First-principles data

Compound & Space group & System & Theory & Remark & Result \\
\hline
alpha-Al2O3 & - & germanium substitutional on aluminum next to an interstitial hydrogen atom, charge -1, spin 1/2, about C3 symmetry, nucleus: Ge with 1 H at 1.48 Å and 3 O at 1.95 Å, part of the defect and with the most spin & PBEsol on HSE06 geometries & the isotropic part lacks core polarization & isotropic component of the germanium-73 hyperfine tensor -1061 MHz; anisotropic ⁷³Ge hyperfine coupling constant b (A∥ = a + 2b) -15.2 MHz \\
Si-Ge bond breaking by F⁻(aq) in SiGe modeled as a Si(GeH3)F2-GeH3 cluster & - & plus 3 explicit H2O, etchant conc. 1 M, proceeding associatively on a path other than the lowest found & r2SCAN-D4/SMD//B3LYP-D4 & this method missed its lab check; rough, as a constrained structure stands in for a saddle; ωB97M-V's barriers for Ge and SiGe are far above those from measured etch rates & overall free-energy barrier ΔG‡ (25 °C, largest climb from the reactants or any earlier minimum) 41.9 kJ/mol \\
gaseous GeCl2(NCO) & - & name: dichloro(isocyanato)germanium & ωB97M-V//ωB97X-D3(BJ) & not checked against measurements & adiabatic electron affinity EA_ad 3.92 eV \\
SiH3OC(CH3)(CHC(CH3)(O))(ads) → SiH2OC(CH3)(CHC(CH3)(O))(ads) + H(ads) on Ir(211) & - & - & harmonic transition-state theory on r2SCAN+rVV10//rev-vdW-DF2 & the same calculation in rev-vdW-DF2 missed its lab check on barriers; it probably has a faster way to split; the saddle is mainly another motion than the bond's breaking & log10 γ at 300 °C, γ = reaction probability per gas-surface collision 0.0 \\
wurtzite-structure AlN containing 12.5 at.% zinc and 12.5 at.% hafnium relative to total cations & - & fully relaxed, single Al36Zn6Hf6N48 SQS, single domain & HSE06 & not checked against measurements & piezoelectric stress constant e33 2.17 C/m²; piezoelectric stress constant e31 -0.74 C/m²; piezoelectric stress constant e15 -0.28 C/m²; e31,f -1.72 C/m² \\
InGaZnO4 (amorphous) & - & O atom (bonded to 1 In, 2 Ga and 1 Zn; 3.65 Å from the defect) at an O vacancy holding one H (charge -1; as H on metal; the missing O was bonded to 1 In, 1 Ga and 2 Zn; nearest metals Ga at 1.7 Å, Zn at 2.0 Å, Zn at 2.4 Å, In at 3.1 Å and Ga at 3.2 Å) & r2SCAN & such values missed their lab check; a learned potential made the glass; it may ionize in a larger cell; metals trap two of the electrons, and in HSE06 such forms are almost never as stable as charge +1 & ¹⁷O quadrupolar coupling constant C_Q -2.63 MHz; asymmetry η_Q of the quadrupole coupling tensor 0.27 \\
the reaction Ru(acac)* + H* → Ru* + Hacac* on Ru(0001) & - & Hacac: acetylacetone (enol), acac: acetylacetonate & rev-vdW-DF2 & this method missed its lab check & energy barrier measured from the isolated adsorbed reactants 1.75 eV \\
gaseous ScH(NHMe)2 & - & name: hydridobis(methylamido)scandium & binary-encounter-Bethe (BEB) theory on Hartree-Fock orbitals with an ωB97M-V threshold & not checked against measurements; Hartree-Fock's electronic state may differ from DFT's & total cross section for ionization by electron impact at 70 eV 14.7 Å²; total cross section for ionization by electron impact at 100 eV 14.3 Å²; total cross section for ionization by electron impact at 200 eV 11.4 Å²; total cross section for ionization by electron impact at 500 eV 6.68 Å²; total cross section for ionization by electron impact at 1000 eV 4.06 Å² \\
amorphous Ga-Zn oxide (Ga:Zn = 5:1) & - & Zn atom (neighbours O at 1.86, 1.89 and 1.91 Å; nearest metal Zn at 2.89 Å; 1.98 Å from the defect) at an O vacancy (charge +1; the missing O was bonded to 2 Ga and 2 Zn; nearest metals Ga at 1.8 Å, Zn at 2.0 Å, Zn at 2.2 Å, Ga at 2.3 Å and Ga at 3.2 Å) & LAK on r2SCAN geometries & not checked against measurements; a learned potential made the glass; the isotropic part lacks core polarization; this form is never the stable one in HSE06 & isotropic HFCC of ⁶⁷Zn 7.3 MHz; ⁶⁷Zn hyperfine coupling A_xx (smallest-magnitude principal value) 0.3 MHz; zinc-67 principal hyperfine parameter A of intermediate magnitude 3.7 MHz; principal ⁶⁷Zn hyperfine coupling constant of largest magnitude 17.9 MHz \\
β-Ga2O3 & C2/m & nickel substitutional on gallium, charge 0, spin 1/2, on the Ga site with 6 O at a mean 2.00 Å, about C1 symmetry, nucleus: Ni with 6 O at 1.89 to 2.12 Å, part of the defect and with the most spin & DD-PBE0 on HSE06 geometries & - & N↑ − N↓ in the atom's Voronoi cell 0.908 electrons \\
(2×1)-reconstructed Si0.5Ge0.5(100) with each dimer atom capped by one H & - & BCl3 adsorbed, in-plane cell area 1.22 nm² & transition-state theory on HSE06-D3(BJ)//r2SCAN+rVV10 & not checked against measurements; one random arrangement of the alloy & decadic logarithm of the molecular desorption rate constant in s⁻¹ at 150 °C 12.0; decadic logarithm of the molecular desorption rate constant in s⁻¹ at 250 °C 12.7; decadic logarithm of the molecular desorption rate constant in s⁻¹ at 350 °C 13.1 \\
adsorbate-free amorphous HfO2 & - & tetrakis(dimethylamido)hafnium adsorbed, in-plane cell area 1.19 nm², pressure of the gas 10 Pa & transition-state theory on ωB97M-V//r2SCAN+rVV10 & not checked against measurements; one patch of a glass that a learned potential made; the adsorbed molecule has a nearly broken bond & log10 of the equilibrium site occupancy (fraction of sites) by the intact molecule at 250 °C, neglecting reactions 0.0 \\
threefold-coordinated Si atom (Si_3≡Si•) near the interface of Hf0.5Zr0.5O2/SiO2 on Si(001) & - & 0.6 Å deep in Si, interface 1, top SiO2/Si(001) interface & HISS & one site in one model; the same calculation in HSE06 failed its lab check & U_eff = E(q+1) + E(q−1) − 2E(q) at q = 0 1.10 eV \\
amorphous SiO2 with 4.1 OH/nm² & - & reaction O-H* + MoCl5 → O-MoCl4* + HCl at a full inhibitor layer of dichlorodimethylsilane (bound by SiMe2Cl2 + H* → SiC2H6Cl* + HCl; 2.8 per nm²), less one molecule per cell,, in-plane cell area 1.45 nm², pressure of the gas 10 Pa & transition-state theory on rev-vdW-DF2//r2SCAN+rVV10 & not checked against measurements; one patch of a glass that a learned potential made; the slab has a lower form; with estimated vibrations & log10 of the site-normalised net rate (s⁻¹) at 250 °C, parallel reactions not considered -4.4; log10 of the site-normalised net rate (s⁻¹) at 400 °C, parallel reactions not considered -3.7; log10 of the site-normalised net rate (s⁻¹) at 550 °C, parallel reactions not considered -3.2 \\
bare (100)-oriented silicon surface with asymmetric dimers in a primitive (2×2) pattern & - & C atom (bonded to 3 F and C) of intact adsorbed CF3COOH, adsorbed at a surface density of 0.85 × 10¹⁴ per cm² & PBEsol ΔSCF on r2SCAN+rVV10 geometries & not checked against measurements; at best metastable, as a reacted form is lower; less sure, as electrons probably drifted into a level that the hole pulls down & C 1s XPS chemical shift referenced to the C atom bonded to C and 3 F in the free CF3COOH molecule -2.39 eV \\
gaseous MoMeF5 & - & name: pentafluoro(methyl)molybdenum & r2SCAN-D4//ωB97X-D3(BJ) & not checked against measurements & vertical ionization potential 11.42 eV; adiabatic ionization potential with rearrangement of the cation 8.83 eV; electron affinity (vertical) 2.50 eV; adiabatic electron affinity EA_ad 3.16 eV; anion vertical electron detachment energy (VEDE) 3.58 eV \\